Computed values

tetragonal NiPd4In5 in P4/mmm was studied in DFT (r2SCAN), where its reflectance (450 nm) equals 43 %, its reflectance (550 nm) equals 44 %, its reflectance (633 nm) equals 45 % and its reflectance (650 nm) equals 47 %.
monoclinic Ca2Ir2Zn3Sn in Cm was studied in DFT (r2SCAN), where its reflectance (450 nm) equals 51 %, its reflectance (550 nm) equals 57 %, its reflectance (633 nm) equals 60 % and its reflectance (650 nm) equals 60 %.
Within DFT (r2SCAN), Mg2IrAg in P4/mmm is found to have a reflectance (450 nm) of 52 %, a reflectance (550 nm) of 60 %, a reflectance (633 nm) of 65 % and a reflectance (650 nm) of 65 %.
Y2Pt6B in P-3m1 was studied in DFT (r2SCAN), where its reflectance (450 nm) equals 53 %, its reflectance (550 nm) equals 49 %, its reflectance (633 nm) equals 53 % and its reflectance (650 nm) equals 53 %.
tetragonal ZnIn9Bi2 in P4/mmm was studied in DFT (r2SCAN), where its reflectance (450 nm) equals 84 %, its reflectance (550 nm) equals 84 %, its reflectance (633 nm) equals 85 % and its reflectance (650 nm) equals 85 %.
Within DFT (r2SCAN), cubic ThAg5 in F-43m is found to have a reflectance (450 nm) of 54 %, a reflectance (550 nm) of 56 %, a reflectance (633 nm) of 62 % and a reflectance (650 nm) of 63 %.
tetragonal CaCu4Au8 in I4/mmm was studied in DFT (r2SCAN), where its reflectance (450 nm) equals 52 %, its reflectance (550 nm) equals 61 %, its reflectance (633 nm) equals 73 % and its reflectance (650 nm) equals 75 %.
Sc3Ag3Au2 in P-62m was studied in DFT (r2SCAN), where its reflectance (450 nm) equals 47 %, its reflectance (550 nm) equals 56 %, its reflectance (633 nm) equals 60 % and its reflectance (650 nm) equals 59 %.
monoclinic Mo2Rh5Pt5 in C2/m was studied in DFT (r2SCAN), where its reflectance (450 nm) equals 74 %, its reflectance (550 nm) equals 75 %, its reflectance (633 nm) equals 75 % and its reflectance (650 nm) equals 75 %.
Within DFT (r2SCAN), ScCuSn2 in Cmcm is found to have a reflectance (450 nm) of 58 %, a reflectance (550 nm) of 59 %, a reflectance (633 nm) of 61 % and a reflectance (650 nm) of 61 %.
BaPt2Zn2 in I4/mmm was studied in DFT (r2SCAN), where its reflectance (450 nm) equals 47 %, its reflectance (550 nm) equals 46 %, its reflectance (633 nm) equals 48 % and its reflectance (650 nm) equals 49 %.
Sr2Au3Zn4Sn in P-4m2 was studied in DFT (r2SCAN), where its reflectance (450 nm) equals 68 %, its reflectance (550 nm) equals 71 %, its reflectance (633 nm) equals 67 % and its reflectance (650 nm) equals 67 %.
Within r2SCAN+rVV10, tetragonal Sr2InBi4 in I4/mmm is found to have a reflectance (450 nm) of 68 %, a reflectance (550 nm) of 70 %, a reflectance (633 nm) of 73 % and a reflectance (650 nm) of 73 %.
orthorhombic Pd5CuIn2 in Pbam was studied in DFT (r2SCAN), where its reflectance (450 nm) equals 56 %, its reflectance (550 nm) equals 65 %, its reflectance (633 nm) equals 68 % and its reflectance (650 nm) equals 68 %.
monoclinic Cu4Au in C2/m was studied in DFT (r2SCAN), where its reflectance (450 nm) equals 57 %, its reflectance (550 nm) equals 65 %, its reflectance (633 nm) equals 70 % and its reflectance (650 nm) equals 71 %.
Within DFT (r2SCAN), orthorhombic RuSb in Pnma is found to have a reflectance (450 nm) of 38 %, a reflectance (550 nm) of 48 %, a reflectance (633 nm) of 47 % and a reflectance (650 nm) of 46 %.
ScMgSn2 in P4/mmm was studied in DFT (r2SCAN), where its reflectance (450 nm) equals 57 %, its reflectance (550 nm) equals 60 %, its reflectance (633 nm) equals 66 % and its reflectance (650 nm) equals 67 %.
Within DFT (r2SCAN), hexagonal Re3N in P-6m2 is found to have a reflectance (450 nm) of 49 %, a reflectance (550 nm) of 53 %, a reflectance (633 nm) of 49 % and a reflectance (650 nm) of 50 %.
Within DFT (r2SCAN), monoclinic MgRh2Cu in C2/m is found to have a reflectance (450 nm) of 59 %, a reflectance (550 nm) of 65 %, a reflectance (633 nm) of 66 % and a reflectance (650 nm) of 66 %.
Within DFT (r2SCAN), tetragonal Ca2Au3Zn4In in P-4m2 is found to have a reflectance (450 nm) of 67 %, a reflectance (550 nm) of 75 %, a reflectance (633 nm) of 77 % and a reflectance (650 nm) of 76 %.
tetragonal TiTaWRu in P4mm was studied in DFT (r2SCAN), where its reflectance (450 nm) equals 55 %, its reflectance (550 nm) equals 57 %, its reflectance (633 nm) equals 59 % and its reflectance (650 nm) equals 59 %.
Within DFT (r2SCAN), La2PdGa8 in P4/mmm is found to have a reflectance (450 nm) of 69 %, a reflectance (550 nm) of 70 %, a reflectance (633 nm) of 68 % and a reflectance (650 nm) of 67 %.
Ti2Pd3Cu4 in C2/m was studied in DFT (r2SCAN), where its reflectance (450 nm) equals 58 %, its reflectance (550 nm) equals 55 %, its reflectance (633 nm) equals 55 % and its reflectance (650 nm) equals 55 %.
Within DFT (r2SCAN), triclinic Ag5Al4 in P-1 is found to have a reflectance (450 nm) of 71 %, a reflectance (550 nm) of 69 %, a reflectance (633 nm) of 70 % and a reflectance (650 nm) of 70 %.